DFT results

formula & space group & theory & remark & ΔHf [eV atom⁻¹] \\
\hline
SnGe5 & P2_1/m, no. 11 & vdW-DF2 & doubtful: it includes the strain energy of another functional's geometry & 0.11 \\
GaZnAg & I4mm, no. 107 & hybrid DFT (HSE06) & doubtful: it includes the strain energy of another functional's geometry & 0.00 \\